Computed values

Pb2FeSe2Te in P3m1 by DFT-PBE => magnetic moment per atom 0.62 μ_B/atom
TiAl3O6 in R3, ε_biax = +2.25% in the (0001) plane, all other strains zero by rev-vdW-DF2 => magnetic moment per atom 0.10 μ_B/atom
CdMnSe2 in I41/amd by DFT-PBE => magnetic moment per atom 0.00 μ_B/atom
cubic Laves phase ZrFe2 by DFT-PBE => magnetic moment per atom 0.96 μ_B/atom [lab value: saturation moment per atom 1.07 μB (C15)]